- LiZr3N4 (space group Pm-3m, no. 221): r2SCAN, for the best-conducting or the mean polarisation energy of the lowest-lying plasmon mode for the most conducting or the mean polarization 1.68 eV
- Pr4BiPdSe3 (space group Amm2): r2SCAN+rVV10, for the best-conducting or the mean polarisation (remark: above a zero of ε1 at 1.54 eV that is too damped to count) energy of the lowest-lying plasmon mode for the most conducting or the mean polarization 13.97 eV
- Mg5Ga3 (space group I4/mcm, no. 140): r2SCAN, for the best-conducting or the mean polarisation energy of the lowest-lying plasmon mode for the most conducting or the mean polarization 13.03 eV
- Li3BC2 (space group P-3m1, no. 164): r2SCAN, for the best-conducting or the mean polarisation (remark: above a zero of ε1 at 2.89 eV that is too damped to count) energy of the lowest-lying plasmon mode for the most conducting or the mean polarization 5.63 eV
- K3C4S (space group R-3m, no. 166): r2SCAN+rVV10, for the best-conducting or the mean polarisation energy of the lowest-lying plasmon mode for the most conducting or the mean polarization 1.74 eV
- Pd5SnGe2 (space group I4/mcm, no. 140), wavelength: 1240, thickness: 10: r2SCAN, for the best-conducting or the mean polarisation (remark: above a zero of ε1 at 3.27 eV that is too damped to count) energy of the lowest-lying plasmon mode for the most conducting or the mean polarization 16.12 eV
- Mg2Hg (space group P4/nmm, no. 129): r2SCAN, for the best-conducting or the mean polarisation energy of the lowest-lying plasmon mode for the most conducting or the mean polarization 10.50 eV
- MgCu (space group Pm-3m, no. 221): r2SCAN, for the best-conducting or the mean polarisation energy of the lowest-lying plasmon mode for the most conducting or the mean polarization 12.07 eV
- Cs2Au2Cd (space group Immm, no. 71): r2SCAN, for the best-conducting or the mean polarisation (remark: above a zero of ε1 at 2.86 eV that is too damped to count) energy of the lowest-lying plasmon mode for the most conducting or the mean polarization 6.98 eV
- Ag2Hg3Ge3S6 (space group I-4m2): r2SCAN+rVV10, for the best-conducting or the mean polarisation (remark: above a zero of ε1 at 2.09 eV that is too damped to count) energy of the lowest-lying plasmon mode for the most conducting or the mean polarization 15.37 eV
- Ba3LaZr2Ti2N8 (space group Pm): r2SCAN+rVV10, for the best-conducting or the mean polarisation (remark: above a zero of ε1 at 0.50 eV that is too damped to count) energy of the lowest-lying plasmon mode for the most conducting or the mean polarization 12.22 eV
- La2Sc3S6 (space group C2/m): r2SCAN, for the best-conducting or the mean polarisation (remark: above a zero of ε1 at 1.84 eV that is too damped to count) energy of the lowest-lying plasmon mode for the most conducting or the mean polarization 11.74 eV